* non-crystalline InGaZnO4 formed by cooling at 3 kelvin per picosecond, O atom (neighbours Ga at 1.84 Å (which has 4 O), In at 2.16 Å (4 O), In at 2.19 Å (6 O), In at 2.44 Å (6 O); 2.66 Å from the defect) at an O vacancy (charge +2; the missing O was bonded to 2 In, 1 Ga and 1 Zn; nearest metals Zn at 2.3 Å, Ga at 2.3 Å, In at 2.4 Å, In at 2.4 Å and Zn at 3.7 Å): r2SCAN with half a core hole (remark: such values missed their lab check; a learned potential made the glass) O K-edge XAS onset shift vs. the same atom in the defect-free structure 0.05 eV, E_centroid(with defect) − E_centroid(without defect) for the same atom's O K-edge absorption 0.16 eV